DFT results

When TaBiPb2O6 [No. 123] is calculated with PBE+rVV10L+U, the density of states within about 0.2 eV of the Fermi level is 0.198 states/eV per atom. We ran DFT-r2SCAN on CdVLu [No. 107] (at the lattice parameters of ScVCd) and found that its density of states within about 0.2 eV of the Fermi level is 0.663 states/eV per atom and its mean Fermi velocity is 3.499 10⁵ m/s. We ran DFT-PBEsol on Cu3Zn2Ca [No. 65] ([100] axis strained uniaxially by +3%) (remark: doubtful: the k-mesh, or the interpolation on it, may be too coarse) and found that its density of states within about 0.2 eV of the Fermi level is 0.438 states/eV per atom. When Al5Ta3 [No. 47] ((010) plane strained biaxially by +2.4%) is calculated with BLYP, the density of states within about 0.2 eV of the Fermi level is 0.473 states/eV per atom. We ran r2SCAN+rVV10 on B2 NiAl [Pm-3m] and found that its density of states within about 0.2 eV of the Fermi level is 0.402 states/eV per atom, its mean Fermi velocity is 7.530 10⁵ m/s, its Drude plasma energy (mean over directions) is 7.323 eV and its resistivity times mean free path, ρλ (mean over directions) is 7.292 10⁻¹⁶ Ω m². We ran RPBE on Ni3PtSi4 [No. 6] ((001) plane strained biaxially by +1.5%) and found that its density of states within about 0.2 eV of the Fermi level is 0.259 states/eV per atom. We ran DFT-PBE on Zr2LiS4 [No. 12] and found that its density of states within about 0.2 eV of the Fermi level is 0.337 states/eV per atom. When PtOS [No. 129] is calculated with PBE+D3(BJ), the density of states within about 0.2 eV of the Fermi level is 0.568 states/eV per atom. We ran DFT-PBEsol on AlAuCuPd [No. 216] (at a pressure of 5 GPa) and found that its density of states within about 0.2 eV of the Fermi level is 0.310 states/eV per atom and its mean Fermi velocity is 11.18 10⁵ m/s. We ran DFT (LDA) on ordered Rh2Sb0.5As0.5 [No. 166] and found that its density of states within about 0.2 eV of the Fermi level is 0.394 states/eV per atom. In the lab, GaMn3N (Pm-3m) shows an ordered moment of 2.34 μB (cubic, for Mn, 4.2 K). When GaMn3N [No. 221] is calculated with DFT-r2SCAN, the density of states within about 0.2 eV of the Fermi level is 0.682 states/eV per atom, the spin polarisation near the Fermi level is -35.64 % and the largest spin moment on one atom is 2.886 μB. When BiVS4 [P2/m] (+0.75% uniaxial strain along [010]) is calculated with DFT (LDA) (remark: doubtful: the average over energy may be far from the value at the Fermi level itself, and can even change the other way), the density of states within about 0.2 eV of the Fermi level is 0.359 states/eV per atom.